{"formula": "C1 Co8 N3", "sg": "No. 12", "xc": "r2SCAN", "mean distance from N to its 6 nearest neighbours [Å]": 1.875, "mean distance from C to its 6 nearest neighbours [Å]": 1.883}
{"formula": "Mg2HfTiP3N", "sg": "C2/m", "xc": "r2SCAN", "mean distance from N to its 6 nearest neighbours [Å]": 2.611, "mean distance from P to its 6 nearest neighbours [Å]": 2.552}
{"formula": "Cu2 N1 P1 Zr6", "sg": "No. 12", "xc": "r2SCAN", "mean distance from N to its 6 nearest neighbours [Å]": 2.285, "mean distance from P to its 6 nearest neighbours [Å]": 2.531}